Simulation summary

DFT-PBEsol run on wurtzite zinc sulfide, -3% biaxial strain in the (11-20) plane finished: a-axis length = 3.724 Å, c-axis lattice parameter = 6.020 Å, density = 4.352 g/cm³, mean NN distance = 2.289 Å, shortest Zn–X distance (X in the first shell) = 2.289 Å, distance from zinc to the furthest atom in its first coordination sphere = 2.305 Å [experimental value: unstrained ZnS (hexagonal, P63mc): a = 3.82, c = 6.26 Å; unstrained ZnS (wurtzite 2H, P63mc): density 4.09 g/cm³ (X-ray density)]
DFT-r2SCAN run on Sc4Sb3Se in Cmmm, #65 finished: a-axis length = 8.207 Å, lattice constant b = 11.58 Å, c-axis lattice parameter = 4.091 Å, density = 5.332 g/cm³, mean NN distance = 2.876 Å, shortest Se–X distance (X in the first shell) = 2.853 Å